DFT results

FeNO4 (space group C2) by r2SCAN => net spin moment 0.0 μB/atom
Ca2Co3Au (space group R-3m) by HSE06 => net spin moment 0.7 μB/atom
C12H10CuN12 (space group P-1) by rVV10 => net spin moment 0.0 μB/atom
IrMn (space group P4/mmm), +1.5% biaxial strain in the (001) plane, other dimensions held by HSE06 => net spin moment 0.1 μB/atom
Sc6CoNi (space group Pmmm), +2.4% [010] uniaxial strain by PBEsol => net spin moment 0.1 μB/atom
FeIn5 (space group I4/mcm) by r2SCAN => net spin moment 0.4 μB/atom
NpMn2 (space group Fd-3m) by PBEsol (remark: doubtful) => net spin moment 0.2 μB/atom; vs experimental value: NpMn2 (cubic Laves phase (MgCu2 type), Fd-3m): saturation moment per atom 0.13 μB (magnetization)
Sc4ZrFe5 (space group P4/mmm) by PBEsol => net spin moment 0.2 μB/atom
L10 MnPt by rSCAN => net spin moment 0.0 μB/atom
TlCoCl3 (space group P63/mmc), 90° spiral magnetic order by AM05 => net spin moment 0.0 μB/atom
ZrVSe4 (space group P2/m) by OFR2 => net spin moment 0.2 μB/atom
Zr2Cr2CN3 (space group Imm2), ferromagnetically ordered by HSE06 => net spin moment 0.3 μB/atom
Pt5NiAg4 (space group P4/mmm) by WC => net spin moment 0.1 μB/atom
LaMnSiN (space group P4/nmm) by BEEF-vdW => net spin moment 0.4 μB/atom
PbMoF6 (space group P312), -3% [0001] uniaxial strain by HSE06 => net spin moment 0.2 μB/atom
CeZrSbO6 (space group P312) by PBEsol+SOC => net spin moment 0.1 μB/atom